Calculated properties

## reduced-density amorphous InGaZnO₄ (ρ = 4.75 g cm⁻³), O atom (neighbours Zn at 1.90 Å (which has 4 O), In at 2.08 Å (4 O), In at 2.15 Å (5 O); 3.02 Å from the defect) at an O vacancy (charge +1; the missing O was bonded to 1 In and 2 Zn; nearest metals In at 1.9 Å, Zn at 2.4 Å, Zn at 2.7 Å, Ga at 3.2 Å and Ga at 3.4 Å)
LAK on r2SCAN geometries results
remark: a learned potential made the glass; this form is never the stable one in HSE06
site-projected s spin magnetisation (PAW sphere): 0.010 electrons
p spin population ρ_p inside the atom's PAW sphere: 0.073 electrons